When the gas-phase dissociation PdCp(NH2)⁻ (rearranged) → PdCp + NH2⁻ is calculated with ωB97M-V//ωB97X-D3(BJ) (remark: not checked against measurements; a structure keeps a stray imaginary mode), the 0 K dissociation energy is 3.05 eV. We ran ωB97M-V//ωB97X-D3(BJ) on the gas-phase dissociation MoCl(CO)3⁻ → MoCl(CO)2⁻ + CO (remark: not checked against measurements) and found that its 0 K dissociation energy is 2.62 eV.